First-principles data

1. SiCl₃CH₃ adsorbed on NiSi(111) exposing both Ni and Si atoms: optB88-vdW//rev-vdW-DF2 (remark: the same calculation in rev-vdW-DF2 missed its lab check on binding energies) harmonic-oscillator adsorption free energy at 10 Pa, 200 °C 0.65 eV, harmonic-oscillator adsorption free energy at 10 Pa, 300 °C 0.89 eV, harmonic-oscillator adsorption free energy at 10 Pa, 400 °C 1.12 eV